Calculated properties

Compound  Method  Remark  Result
tetragonal ZrO2(100)/Cs2O(0001), lattice match 2  r²SCAN+rVV10 with HSE06 band edges  -  ΔEv (ZrO2 relative to Cs2O) -0.681 eV; ΔEc (ZrO2 relative to Cs2O) 2.74 eV
interface between Al3Au and a-SiO2  r²SCAN with HSE06 band edges  a learned potential made the glass; doubtful  hole injection barrier 5.07 eV
YSF(10-10) with a MoSi2(101) overlayer, lattice match 2  r²SCAN+rVV10  -  shortest film–substrate distance 2.13 angstrom; interface dipole barrier 0.546 eV
two-layer WFeCl5  r²SCAN+rVV10  -  work of separation W_sep 0.216 J m-2; shear stiffness 11.1 GPa/nm; van der Waals gap (nucleus to nucleus) 2.63 angstrom